We ran r²SCAN+rVV10 on orthorhombic GeS (Pnma) (+1.8% shear strain between [010] and [001]) (remark: doubtful) and found that its CBM effective mass is 0.29 m_e.

When NaO$_2$Br (C2/c, #15) is calculated with PBEsol (remark: doubtful), the CBM effective mass is 0.74 m_e.

When La4Ti3O12 (R-3) (+0.8% biaxial strain in the (0001) plane) is calculated with r2SCAN (remark: doubtful), the CBM effective mass is 2.01 m_e.

When C$_4$H$_6$N$_2$Se$_3$ (P2$_1$/c, #14) is calculated with LDA, the CBM effective mass is 2.74 m_e.

We ran PBEsol on In$_2$Al$_2$PSb$_3$ (P-4m2, #115) and found that its CBM effective mass is 0.05 m_e.

When BaPdS2 (Cmcm) (-3% biaxial strain in the (001) plane) is calculated with LDA (remark: doubtful), the CBM effective mass is 0.49 m_e.

When YAl2GaN4 (Cmmm) is calculated with HSE06, the CBM effective mass is 0.32 m_e.

We ran PBEsol on Na$_2$AuGaF$_6$ (C2/m, #12) (+1% biaxial strain in the (100) plane) and found that its CBM effective mass is 0.83 m_e.